First-principles data

iridium (Ir) (space group Fm-3m, no. 225), (111) cleavage through a layer of substitutional Be on Ir sites, Be areal density 3.91 nm⁻², i.e. 1 per 4 in-plane primitive cells, uncharged cell, interlayer spacing 2.22 Å at the cut | RPBE on rescaled r2SCAN geometries (remark: the same calculation in r2SCAN missed its lab check) | change in relaxed ideal work of fracture per Be atom (energy at the new surface minus that in the bulk, negative if embrittling) 0.23 eV | relative change in relaxed cleavage energy compared with the pristine crystal 3.3 %